{"compound": "β-Si3N4", "space_group": "P63/m", "system": "Si self-interstitial, M_tot = 1 μ_B at q = -1, M_tot = 0 μ_B at q = -2", "method": "HISS", "remark": "this method missed its lab check", "charge-state transition level (-1/-2) referenced to the VBM [eV]": 5.36, "charge-state transition level (-1/-2) under the CBM [eV]": 1.26}
{"compound": "α-quartz SiO2", "system": "interstitial N atom", "method": "DD-RSH-CAM", "remark": "a lower state may be missing; the host's gap may be too wide; this method missed its lab check", "charge-state transition level (+2/+1) referenced to the VBM [eV]": 3.43, "charge-state transition level (+2/+1) under the CBM [eV]": 7.49, "charge-state transition level (+1/0) referenced to the VBM [eV]": 4.14, "charge-state transition level (+1/0) under the CBM [eV]": 6.78, "charge-state transition level (0/-1) referenced to the VBM [eV]": 7.15, "charge-state transition level (0/-1) under the CBM [eV]": 3.77}
{"compound": "fluorite CaF2", "system": "O-on-F substitution", "method": "HSE06 hybrid DFT", "remark": "the carriers may be the host's own; a charge may not be stable; the host's gap may be too narrow; not checked against measurements", "charge-state transition level (+2/+1) referenced to the VBM [eV]": 0.88, "charge-state transition level (+2/+1) under the CBM [eV]": 8.57}
{"compound": "monoclinic HfO2", "space_group": "P21/c", "system": "Be-on-Hf substitution", "method": "r2SCAN with HSE06 band edges + a polaron self-interaction correction", "remark": "the host's gap may be too narrow; the carriers probably lie mostly on the host's atoms", "charge-state transition level (-1/-2) referenced to the VBM [eV]": 1.24, "charge-state transition level (-1/-2) under the CBM [eV]": 4.44}
{"compound": "periclase (MgO)", "system": "Al-on-Mg substitution", "method": "DD-RSH-CAM + a hydrogenic model with r2SCAN's band mass", "remark": "the host's gap may be too wide; this method missed its lab check", "charge-state transition level (+1/0) referenced to the VBM [eV]": 8.47, "charge-state transition level (+1/0) under the CBM [eV]": 0.05}
{"compound": "InGaZnO4", "space_group": "P2/m", "system": "Sn on Ga's site next to Zn on Ga's site, with its cations ordered, in its lowest form at each charge", "method": "HSE06 hybrid DFT", "remark": "not checked against measurements", "charge-state transition level (+1/0) referenced to the VBM [eV]": 0.22, "d(E_T − E_V)/dp, +1/0 level [meV/GPa]": -21, "pressure coefficient of the depth of the (+1/0) charge transition level below the conduction band edge [meV/GPa]": 44}
{"compound": "diamond cubic Si", "space_group": "Fd-3m", "system": "interstitial Rh, in its lowest form at each charge", "method": "r2SCAN meta-GGA", "charge-state transition level (0/-1) referenced to the VBM [eV]": 0.34, "d(E_T − E_V)/dp, 0/-1 level [meV/GPa]": 4, "pressure coefficient of the depth of the (0/-1) charge transition level below the conduction band edge [meV/GPa]": -22}
{"compound": "N-for-O substitution in amorphous Ga-Zn oxide with 1 Ga to every 5 Zn", "system": "parent site O, CN = 4: Ga (1.87 Å), Zn (2.02, 2.03, 2.12 Å)", "method": "HSE06 hybrid DFT", "remark": "a learned potential made the glass; not checked against measurements, and a related check on crystals missed; one site in one model", "charge-state transition level (+1/-1) referenced to the VBM [eV]": 1.33}